{"formula": "BaCaAg2Te2F2", "sg": "P4mm", "case": "on the lattice of BaSrAg2Te2F2", "xc": "evGW0@r2SCAN", "computed band gap [eV]": 2.4}
{"formula": "Pb₃Zn₃Se₅Te", "sg": "P3m1", "xc": "SCAN", "remark": "doubtful: it includes the strain energy of another functional's geometry", "formation energy [eV per atom]": -0.5}
{"formula": "HfAu4Zn", "sg": "C2/m", "xc": "DFT (PBEsol)", "lattice constant a [Å]": 9.265, "lattice constant b [Å]": 3.544, "lattice constant c [Å]": 6.604, "density [g/cm³]": 16.73, "mean distance to the nearest neighbour [Å]": 2.763, "β of the conventional cell [°]": 109.2}
{"formula": "BiS₂", "sg": "C2/m", "case": "under 1 GPa pressure", "xc": "r2SCAN meta-GGA", "mean electron effective mass [electron masses]": 0.45}